Relaxed structures from a DFT study of the aqueous cleavage of the Si-O bond of Si(OSiH3)3-OH (a cluster model of SiO2) by F⁻ with NH4⁺; 3 further explicit waters, its parts already together

They can include metastable forms and fragments. Learned potentials proposed many of the starting structures.

The reactants' complex (1 F, 20 H, 1 N, 7 O and 4 Si atoms, singlet), relaxed in B3LYP-D4 in a continuum of water:
33
pbc="F F F"
Si -0.896 -2.601 -2.186
O -0.455 -1.333 -1.207
Si -1.053 0.138 -0.788
O -0.928 0.267 0.828
Si -1.539 -0.345 2.237
O -2.612 0.141 -1.242
Si -4.008 0.989 -1.456
O -0.288 1.345 -1.526
F 1.992 2.086 -0.831
N 1.578 2.116 1.779
O 3.566 0.052 -1.17
O 2.041 -1.771 0.178
O 1.944 -0.544 2.595
H -1.174 -2.106 -3.554
H -2.104 -3.26 -1.637
H 0.24 -3.547 -2.201
H -1.049 0.499 3.347
H -1.096 -1.747 2.418
H -3.021 -0.302 2.187
H -3.827 1.99 -2.535
H -4.374 1.679 -0.196
H -5.067 0.027 -1.832
H 0.646 1.64 -1.252
H 1.767 2.142 0.736
H 1.724 1.14 2.136
H 2.21 2.758 2.266
H 0.612 2.405 1.958
H 3.628 -0.123 -2.12
H 2.982 0.857 -1.087
H 1.164 -1.693 -0.244
H 2.616 -1.158 -0.347
H 2.799 -0.71 3.019
H 1.983 -1.032 1.73

The products' complex (1 F, 20 H, 1 N, 7 O and 4 Si atoms, singlet), relaxed in B3LYP-D4 in a continuum of water:
33
pbc="F F F"
Si 1.558 -2.066 -0.88
O 1.389 -0.582 -0.186
Si 1.86 0.891 0.24
O 1.767 1.963 -0.953
Si 0.968 2.596 -2.253
O 1.135 1.382 1.589
Si 0.046 2.412 2.289
O -1.217 1.077 -0.492
F 3.426 0.787 0.604
N 0.106 -1.608 2.804
O -1.591 -0.593 -2.625
O -2.368 -2.673 -1.003
O -1.994 -0.901 1.161
H 0.622 -2.998 -0.215
H 1.241 -1.969 -2.323
H 2.953 -2.536 -0.702
H -0.136 3.471 -1.805
H 0.46 1.51 -3.119
H 1.96 3.403 -3.003
H -0.264 3.528 1.369
H -1.183 1.67 2.638
H 0.675 2.938 3.523
H -1.514 0.395 0.172
H -1.885 1.777 -0.457
H 0.797 -0.854 2.787
H -0.148 -1.755 3.783
H 0.588 -2.455 2.496
H -0.748 -0.704 -3.09
H -1.409 0.075 -1.916
H -1.706 -3.379 -1.025
H -2.047 -2 -1.654
H -1.233 -1.189 1.751
H -2.108 -1.613 0.494

An intermediate (1 F, 20 H, 1 N, 7 O and 4 Si atoms, singlet), relaxed in B3LYP-D4 in a continuum of water:
33
pbc="F F F"
Si -2.818 -0.753 -2.802
O -1.56 0.026 -2.088
Si -0.799 -0.056 -0.605
O 0.467 -1.144 -0.404
Si 1.975 -1.208 -1.071
O 0.326 1.227 -1.095
Si 0.327 2.149 -2.453
O -1.326 0.857 0.709
F -1.891 -1.281 -0.081
N 0.309 -1.846 2.394
O 1.843 2.124 0.995
O 2.296 0.096 2.784
O -1.987 -0.309 3.075
H -4.088 -0.532 -2.065
H -2.956 -0.188 -4.167
H -2.566 -2.211 -2.913
H 1.923 -0.969 -2.533
H 2.912 -0.247 -0.447
H 2.479 -2.582 -0.826
H 1.448 3.115 -2.309
H 0.562 1.359 -3.687
H -0.929 2.926 -2.613
H 2.129 0.832 2.141
H 0.48 -2.76 2.823
H -0.591 -1.443 2.736
H -0.906 1.726 0.781
H 1.081 -1.176 2.625
H 2.69 2.439 0.647
H 1.344 1.804 0.203
H 0.269 -1.93 1.365
H 2.271 0.515 3.657
H -1.855 0.16 2.213
H -2.862 -0.72 3.009
